First-principles data

[DFT-PBEsol] ZnSnO3 (R32): directional harmonic mean hole mass ⟨1/m_h*⟩⁻¹ = 1.656 m_e, G_Hill = 56.47 GPa, VRH-averaged elastic modulus E = 152.6 GPa, c11 = 273.6 GPa, c12 = 153.5 GPa
[DFT-PBEsol] BaSnTe2 (R-3m) (remark: doubtful): directional harmonic mean hole mass ⟨1/m_h*⟩⁻¹ = 0.318 m_e